Si hopping along Si³⁺-O-Si³⁺ at a Si(110)/SiO2 interface, model B (across 1: Si-O-Si 123°) by PET-MAD (a learned potential) → defect formation energy relative to the atom in c-Si 4.83 eV, energy after the jump minus energy before -0.340 eV
beryllium migrating across the O–Si(IV)–O unit around site 80 in SiO$_{2}$ glass (model A, 138° and 171° Si–O–Si bridges) by PET-MAD (a learned potential) → defect formation energy relative to the atom in c-Si 0.856 eV, energy after the jump minus energy before -0.0746 eV